First-principles data

Calculations on tetragonal AgInO2 in P4/mmm, No. 123 with optB86b-vdW (remark: doubtful) yield a DOS within ~0.2 eV of E_F of 0.259 states/eV per atom.
Calculations on rhombohedral SnMnO3 in R-3, No. 148 (fixed CoMnO3 cell) with DFT (LDA) yield a DOS within ~0.2 eV of E_F of 0.522 states/eV per atom, a spin polarization near E_F of -91.51 % and a maximum atom-resolved spin moment of 1.848 μB.
With PBEsol+D3, we obtain for Ag5CuSn2 in Pmm2 (+1% uniaxial strain along [010], other dimensions held) a DOS within ~0.2 eV of E_F of 0.281 states/eV per atom.
With DFT (PBE), we obtain for trigonal SrGaAl2Si in P-3m1, No. 164 (uniaxial strain ε = -1% along [1-100]) a DOS within ~0.2 eV of E_F of 0.296 states/eV per atom, an E(ε) − E(0) of 0.335 meV atom⁻¹ and a uniaxial stress σ (positive in tension) of -0.521 GPa.
Calculations on orthorhombic ZrSi2CGe2 in Imm2, No. 44 with vdW-DF-cx (remark: doubtful) yield a DOS within ~0.2 eV of E_F of 0.321 states/eV per atom.
With DFT (PBEsol), we obtain for orthorhombic ZrTiSi4 in Amm2, No. 38 (+1% biaxial strain parallel to (001), zero out-of-plane strain) a DOS within ~0.2 eV of E_F of 0.247 states/eV per atom.
With DFT (r2SCAN), we obtain for Heusler VNi2Sn a DOS within ~0.2 eV of E_F of 1.029 states/eV per atom, a mean carrier speed at the Fermi energy of 2.287 10⁵ m/s, a spin polarization near E_F of 39.11 % and a maximum atom-resolved spin moment of 1.841 μB.
Calculations on AuInSn3 in Cc with DFT (r2SCAN) yield a DOS within ~0.2 eV of E_F of 0.355 states/eV per atom.
Calculations on B11 ZrAg with DFT (r2SCAN) yield a DOS within ~0.2 eV of E_F of 0.538 states/eV per atom, a mean carrier speed at the Fermi energy of 5.054 10⁵ m/s, an isotropic shear modulus μ (Hill approximation) of 51.16 GPa, a Young's modulus (Voigt–Reuss–Hill average) of 133.7 GPa, an elastic tensor component C11 of 158.7 GPa and an elastic tensor component C12 of 92.79 GPa.
With DFT (PBEsol), we obtain for AlB2-type NbB2 ((0001) biaxial strain, ε = +1.2%) a DOS within ~0.2 eV of E_F of 0.324 states/eV per atom, a mean carrier speed at the Fermi energy of 8.338 10⁵ m/s, an E(ε) − E(0) of 4.481 meV atom⁻¹ and an average in-plane stress (tensile positive) of 6.862 GPa.
Calculations on orthorhombic TiTaSi4 in F222, No. 22 with DFT (PBEsol) yield a DOS within ~0.2 eV of E_F of 0.261 states/eV per atom.
Calculations on trigonal NbMoS2Se2 in P3m1, No. 156 with DFT (PBEsol) yield a DOS within ~0.2 eV of E_F of 0.471 states/eV per atom.